Relaxed structures from a DFT study of O on N's site next to O on N's site in AlN (P63mc)

They can include metastable forms, forms that only their symmetry keeps from distorting, and reference structures, such as a clean host or a free molecule. Many lattices were held, and may come from another functional. Learned potentials proposed many of the starting structures, and made any amorphous part.

A supercell with the defect (80 Al, 78 N and 2 O atoms, charge -1, net moment 1 μB), relaxed in HSE06:
160
Lattice="-12.4285 0 0 6.2142 -5.3817 9.9579 -1.5536 13.4542 0" pbc="T T T"
Al -12.433 1.808 0.014
Al -9.321 1.797 0.005
Al -4.656 4.486 0.005
Al -1.558 4.489 0.021
Al -9.345 7.178 0.024
Al -6.194 7.172 0.009
Al -3.071 7.169 0.039
Al -10.888 9.869 0.048
Al -4.642 9.861 0.014
Al -12.432 12.567 0.01
Al -3.107 12.562 0.003
O -11.473 7.553 1.453
O -9.022 7.291 1.845
N -10.876 -0.863 1.909
N -7.759 -0.876 1.901
N -4.654 -0.907 1.897
N -1.545 -0.888 1.901
N -9.321 1.808 1.906
N -6.217 1.795 1.901
N -3.127 1.769 1.899
N -0.01 1.824 1.911
N -1.653 4.432 1.885
N -10.858 4.473 1.857
N -7.775 4.501 1.9
N -4.69 4.472 1.906
N -3.12 7.136 1.918
N -6.176 7.176 1.905
N -10.859 9.939 1.94
N -7.744 9.878 1.899
N -4.621 9.854 1.911
N -1.528 9.89 1.88
Al -10.886 0.929 2.495
Al -7.772 0.908 2.488
Al -4.668 0.884 2.486
Al -1.553 0.907 2.487
Al -9.334 3.609 2.486
Al -6.228 3.585 2.491
Al -3.148 3.562 2.494
Al -0.051 3.658 2.497
Al -7.695 6.277 2.497
Al -4.646 6.265 2.502
Al -3.036 8.924 2.496
Al -0.004 8.856 2.465
Al -9.316 9.009 2.468
Al -6.186 8.972 2.484
Al -10.875 11.697 2.504
Al -7.767 11.666 2.481
Al -4.643 11.651 2.482
Al -1.539 11.664 2.486
Al -11.4 6.143 2.572
Al -1.511 6.267 2.623
N -9.316 -1.773 4.405
N -6.221 -1.796 4.382
N -3.101 -1.796 4.383
N 0.003 -1.793 4.39
N -7.769 0.906 4.39
N -4.668 0.888 4.39
N -1.553 0.895 4.39
N 1.552 0.905 4.398
N -9.335 3.593 4.389
N -6.229 3.591 4.394
N -3.132 3.566 4.397
N -0.017 3.585 4.415
N -7.78 6.288 4.378
N -4.69 6.276 4.404
N 1.552 6.287 4.4
N -9.317 8.96 4.362
N -6.212 8.971 4.388
N -3.102 8.963 4.405
N 0.016 8.978 4.407
N -1.655 6.234 4.553
Al -0.058 7.163 4.948
Al -7.765 -0.887 4.982
Al -4.661 -0.912 4.961
Al -1.549 -0.898 4.975
Al 1.553 -0.892 4.981
Al -9.323 1.8 4.982
Al -6.217 1.796 4.976
Al -3.109 1.784 4.974
Al -0.003 1.794 4.987
Al -7.785 4.491 4.972
Al -4.666 4.485 4.983
Al -1.585 4.453 5.026
Al 1.538 4.489 4.988
Al -9.339 7.176 4.971
Al -6.226 7.18 4.984
Al -3.154 7.177 5.029
Al -7.768 9.862 4.966
Al -4.652 9.864 4.971
Al -1.541 9.861 4.974
Al 1.556 9.871 4.963
N -6.218 -3.59 6.868
N -3.11 -3.59 6.875
N -0.002 -3.586 6.883
N 3.116 -3.585 6.873
N -7.763 -0.887 6.883
N -4.66 -0.92 6.85
N -1.552 -0.895 6.879
N 1.554 -0.895 6.879
N -6.203 1.798 6.876
N -3.096 1.792 6.867
N 0.006 1.786 6.893
N 3.12 1.793 6.886
N -7.78 4.495 6.865
N -4.657 4.49 6.879
N -1.563 4.456 6.928
N 1.551 4.481 6.889
N -9.328 7.18 6.876
N -6.225 7.178 6.883
N -3.138 7.187 6.925
N -0.008 7.173 6.879
Al -4.638 0.874 7.417
Al -6.218 3.608 7.442
Al -6.216 -1.796 7.463
Al -3.104 -1.799 7.457
Al 0.003 -1.793 7.468
Al 3.109 -1.792 7.462
Al -7.751 0.903 7.484
Al -1.552 0.898 7.481
Al 1.565 0.896 7.477
Al -3.121 3.577 7.494
Al 0.003 3.58 7.487
Al 3.108 3.587 7.476
Al -7.778 6.286 7.469
Al -4.676 6.278 7.492
Al -1.566 6.275 7.453
Al 1.544 6.282 7.463
Al -6.218 8.974 7.469
Al -3.111 8.978 7.48
Al 0.003 8.967 7.454
Al 3.106 8.972 7.47
N -4.601 0.846 9.279
N -6.217 3.627 9.318
N -4.664 -4.475 9.371
N -1.554 -4.478 9.379
N 1.554 -4.483 9.363
N 4.661 -4.479 9.371
N -6.219 -1.792 9.359
N -3.095 -1.804 9.353
N 0.001 -1.789 9.369
N 3.104 -1.789 9.355
N -1.554 0.906 9.387
N 1.579 0.896 9.372
N 4.723 0.917 9.399
N -3.119 3.584 9.4
N 0.013 3.585 9.385
N 3.118 3.581 9.373
N -7.77 6.291 9.364
N -4.669 6.283 9.386
N -1.556 6.279 9.367
N 1.558 6.276 9.37
Al -4.651 -0.909 9.932
Al -6.098 1.831 9.853
Al 0.002 -3.585 9.956
Al 3.105 -3.582 9.957
Al -1.555 -0.894 9.952
Al -1.548 4.485 9.956
Al 4.667 4.491 9.953
Al -3.109 7.177 9.957
Al 0 7.173 9.95
